Calculated properties

hexagonal Zr6FeSb2 (No. 189) by r²SCAN+rVV10 (remark: doubtful: it includes the strain energy of another functional's geometry) => formation energy -0.54 eV/atom
HfFe6Ir (P4/mmm) by WC (remark: doubtful: it includes the strain energy of another functional's geometry) => formation energy -0.04 eV/atom
orthorhombic CsCu2Br3 (No. 63) by LDA => formation energy -1.02 eV/atom
orthorhombic BaSr2Zn4 (No. 71) by r2SCAN => formation energy -0.19 eV/atom
Pd2Si (P63/mmc) by PBEsol => formation energy -0.56 eV/atom; vs observed: Pd2Si (P-62m): formation enthalpy = -240.2 kJ/mol
orthorhombic BaZn2 (No. 74) by rVV10 (remark: doubtful: it includes the strain energy of another functional's geometry) => formation energy -0.26 eV/atom
rhombohedral Ca4N2BrI (No. 166) by r²SCAN+rVV10 => formation energy -1.64 eV/atom
Nb2MnIn (P4/mmm) by r2SCAN => formation energy 0.05 eV/atom